Simulation summary

According to SevenNet-l3i5 (machine-learned potential), TiCu2Ni3 (#44) has a heat of formation of -0.19 eV atom⁻¹. According to PBEsol, Zr5C4N (Immm) has a heat of formation of -1.17 eV atom⁻¹.